Simulation summary

formula  symmetry  functional  result
La2BiF11  Ibam  DFT (r2SCAN)  convex hull distance ΔE_hull 93 meV/atom; E_coh per atom 4.73 eV atom⁻¹; ρ_calc 4.65 g/cm³; energy of formation including the spin-orbit interaction -3.276 eV atom⁻¹
ScMg₂Ag₈  C2/m, #12  DFT (r2SCAN)  average Bader volume of Sc 11.3 Å³; average Bader volume of Mg 6.3 Å³; average Bader volume of Ag 21.4 Å³